Calculated properties

## DyCu4Au (F-43m), (100) surface, ending in Dy over 2 Cu and, on the other side, ending in 2 Cu over Au
r²SCAN results
mean specific surface energy: 1.65 J/m2
mean tensile surface stress averaged over in-plane directions: 1.7 N/m

## α-quartz SiO2 (P3221), As on Si's site next to Mg on Si's site
HSE results
metastable trap level Et − Ev (1−/2−): 6.62 eV
metastable trap depth Ec − Et (1−/2−): 1.16 eV

## (013) IrNbS4 surface (Pmn21, no. 31), S-terminated, with S (out of IrS2), half a layer of S, Nb (out of Nb2S), S, IrS, NbS and S beneath, from the bulk band edges
HSE results
IP: 6.3 eV

## (011) ordered Ga1.5Al0.5O3 surface (P-1, no. 2), Ga-terminated, with O beneath, from the bulk band edges
r²SCAN results
EA: 4.7 eV